1. 2H-MoS2 (P63/mmc) with F on 6.25% of the S sites (2.3×10²¹ cm⁻³), bulk layered crystal, periodic array of neutral dopants, at the undoped r2SCAN+rVV10 lattice, site symmetry m, no spin-orbit coupling: r2SCAN on r2SCAN+rVV10 geometries (remark: not checked against measurements; another form is close in energy, and other methods may prefer it) spin magnetic moment per dopant atom 1 μ_B, atom-resolved magnetic moment M(F) 0.05 μ_B, moment carried by the atoms neighbouring fluorine 0.91 μ_B
2. Zn2SnO4 (P4122) with Ta on 6.25% of the Zn sites (1.5×10²¹ cm⁻³), periodic array of neutral dopants, site beside 6 O, at the undoped r2SCAN lattice, site symmetry 1, no spin-orbit coupling: r²SCAN (remark: not checked against measurements; its carriers are neither clearly free nor bound) spin magnetic moment per dopant atom 0.74 μ_B, atom-resolved magnetic moment M(Ta) 0.50 μ_B, moment carried by the atoms neighbouring tantalum 0.04 μ_B